First-principles data

We ran Meep, on r2SCAN on W5NiIr4 (space group P21/m) and found that its wire grid polarizer contrast ratio at 365 nm is 45.8 dB and its transmission of the wire grid at 365 nm is 61 %.

When ZnRh2Te4 (space group Fd-3m) is calculated with Meep, on r2SCAN+rVV10 with the gap of HSE06, the wire grid polarizer contrast ratio at 365 nm is 28.9 dB and the transmission of the wire grid at 365 nm is 65 %.

We ran Meep, on r2SCAN with the gap of HSE06 on HfZrIr$_{2}$Sb$_{2}$ (space group P$\bar{4}$m2, #115) and found that its wire grid polarizer contrast ratio at 365 nm is 53.5 dB and its transmission of the wire grid at 365 nm is 44 %.

We ran Meep, on r2SCAN+U with the gap of HSE06 on Nb$_{6}$V$_{3}$O$_{11}$ (space group R$\bar{3}$m, #166) and found that its wire grid polarizer contrast ratio at 365 nm is 22.6 dB and its transmission of the wire grid at 365 nm is 67 %.

When CuPd$_{4}$O$_{5}$ (space group Cccm, #66) (gap: HSE06, wavelength: 365, period: 100, width: 30, height: 150) is calculated with Meep, on r2SCAN+U, the wire grid polarizer contrast ratio at 365 nm is 20.1 dB and the transmission of the wire grid at 365 nm is 66 %.

When half-Heusler HfPtSn (gap: G0W0, wavelength: 365, period: 100, width: 30, height: 150) is calculated with Meep, on r2SCAN with the gap of G0W0@r2SCAN, the wire grid polarizer contrast ratio at 365 nm is 48.8 dB and the transmission of the wire grid at 365 nm is 58 %.

We ran Meep, on r2SCAN on WRe$_{3}$O (space group P$\bar{3}$m1, #164) and found that its wire grid polarizer contrast ratio at 365 nm is 50.0 dB and its transmission of the wire grid at 365 nm is 60 %.

When Mo$_{2}$Os$_{2}$N (space group P$\bar{6}$m2, #187) is calculated with Meep, on r2SCAN, the wire grid polarizer contrast ratio at 365 nm is 46.0 dB and the transmission of the wire grid at 365 nm is 61 %.

When Sc2RuIr (space group Fm-3m) is calculated with Meep, on r2SCAN, the wire grid polarizer contrast ratio at 365 nm is 32.9 dB and the transmission of the wire grid at 365 nm is 64 %.

When nickel dioxide (space group R$\bar{3}$m, #166) (gap: G0W0, wavelength: 365, period: 100, width: 30, height: 150) is calculated with Meep, on r2SCAN+U with the gap of G0W0@r2SCAN, the wire grid polarizer contrast ratio at 365 nm is 51.8 dB and the transmission of the wire grid at 365 nm is 59 %.

When V$_{3}$MoN$_{4}$ (space group P$\bar{6}$m2, #187) (gap: HSE06, wavelength: 365, period: 100, width: 30, height: 150) is calculated with an index that was given by hand (remark: with an index that was given by hand), the wire grid polarizer contrast ratio at 365 nm is 65.1 dB, the transmission of the wire grid at 365 nm is 58 %, the real part of the film's complex refractive index at 365 nm is 4.04 and the film k at 365 nm is 2.41.

We ran Meep, on r2SCAN with the gap of HSE06 on MgNb2O4 (space group Pnnm) and found that its wire grid polarizer contrast ratio at 365 nm is 14.6 dB and its transmission of the wire grid at 365 nm is 76 %.

We ran Meep, on r2SCAN on Ti$_{5}$Re$_{8}$Cu (space group P4/mmm, #123) and found that its wire grid polarizer contrast ratio at 365 nm is 46.7 dB and its transmission of the wire grid at 365 nm is 60 %.

We ran Meep, on r2SCAN on TiRe$_{4}$N$_{3}$ (space group P6$_{3}$/mmc, #194) and found that its wire grid polarizer contrast ratio at 365 nm is 44.6 dB and its transmission of the wire grid at 365 nm is 61 %.

When Ge$_{2}$SbAs$_{3}$ (space group Pbam, #55) (gap: HSE06, wavelength: 365, period: 100, width: 30, height: 150) is calculated with Meep, on r2SCAN with the gap of HSE06, the wire grid polarizer contrast ratio at 365 nm is 46.5 dB and the transmission of the wire grid at 365 nm is 58 %.

When half-Heusler TaIrGe (gap: own, wavelength: 365, period: 100, width: 30, height: 150) is calculated with Meep, on r2SCAN, the wire grid polarizer contrast ratio at 365 nm is 50.0 dB and the transmission of the wire grid at 365 nm is 56 %.

When TiW$_{7}$PdBi (space group P4/nmm, #129) is calculated with Meep, on r2SCAN, the wire grid polarizer contrast ratio at 365 nm is 37.4 dB and the transmission of the wire grid at 365 nm is 64 %.

We ran Meep, on r2SCAN with the gap of HSE06 on silicon-I and found that its wire grid polarizer contrast ratio at 365 nm is 9.2 dB and its transmission of the wire grid at 365 nm is 65 %.

We ran Meep, on r2SCAN with the gap of HSE06 on Bi$_{2}$SnS$_{4}$ (space group Pnma, #62) and found that its wire grid polarizer contrast ratio at 365 nm is 50.3 dB and its transmission of the wire grid at 365 nm is 57 %.

When Mn$_{4}$Si$_{7}$ (space group P$\bar{4}$c2, #116) is calculated with Meep, on r2SCAN with the gap of HSE06, the wire grid polarizer contrast ratio at 365 nm is 27.1 dB and the transmission of the wire grid at 365 nm is 64 %.

We ran Meep, on r2SCAN on TiTaRe$_{2}$ (space group P3m1, #156) and found that its wire grid polarizer contrast ratio at 365 nm is 39.7 dB and its transmission of the wire grid at 365 nm is 65 %.

We ran Meep, on r2SCAN with the gap of G0W0@r2SCAN on ScHf$_{2}$Ir$_{2}$PtBiSb$_{2}$ (space group Imm2, #44) (gap: G0W0, wavelength: 365, period: 100, width: 30, height: 150) and found that its wire grid polarizer contrast ratio at 365 nm is 54.2 dB and its transmission of the wire grid at 365 nm is 59 %.

When Fe$_{3}$O$_{2}$(O$_{2}$)$_{3}$ (space group R$\bar{3}$m, #166) is calculated with Meep, on r2SCAN, the wire grid polarizer contrast ratio at 365 nm is 8.5 dB and the transmission of the wire grid at 365 nm is 63 %.

When GeSbSe3 (space group R-3) is calculated with Meep, on r2SCAN with the gap of HSE06, the wire grid polarizer contrast ratio at 365 nm is 46.9 dB and the transmission of the wire grid at 365 nm is 60 %.